Simulation summary

Q: What does r2SCAN+SOC give for Y5Ir3 in Cc?
A: The density of states within about 0.4 eV of the Fermi level is 0.644 states/eV per atom.

Q: What does optPBE-vdW give for AuV$_4$C$_2$S in P$\bar{6}$m2, No. 187?
A: The density of states within about 0.4 eV of the Fermi level is 0.676 states/eV per atom.

Q: What does GAM give for USiSe in I4/mmm?
A: The density of states within about 0.4 eV of the Fermi level is 1.548 states/eV per atom, the spin polarisation near the Fermi level is 77.30 % and the largest spin moment on one atom is 2.066 μB.

Task: estimate the r²SCAN result for As$_{\mathrm{Ru}}$ in B2 RuTi in Pm$\bar{3}$m, No. 221 (1 in every 16 substituted).
Answer: density of states within about 0.4 eV of the Fermi level 0.408 states/eV per atom

Q: What does r2SCAN+SOC give for neutral Vac$_{\mathrm{Rh}}$ in Al$_2$GaCuRh$_2$Hf$_3$ in Cm, No. 8 (27-site supercell)?
A: The density of states within about 0.4 eV of the Fermi level is 0.332 states/eV per atom.

Q: What does PBEsol give for Zn$_{\mathrm{Ni}}$ (site 3 of 4) in Al$_7$Cu$_3$Ni$_4$ in Amm2, No. 38 (doped with 25% zinc)?
A: The density of states within about 0.4 eV of the Fermi level is 0.302 states/eV per atom.

Task: estimate the PBEsol result for a Na substitutional on Cd (Na_Cd) in tetragonal CsRbCd2Sb2 in P4mm, #99 (1 in every 8 substituted).
Answer: density of states within about 0.4 eV of the Fermi level 0.280 states/eV per atom

Q: What does r²SCAN give for Si$_{\mathrm{As}}$ in Pd$_5$PtAs in P4/mmm, No. 123 (1 in every 4 substituted)?
A: The density of states within about 0.4 eV of the Fermi level is 0.723 states/eV per atom.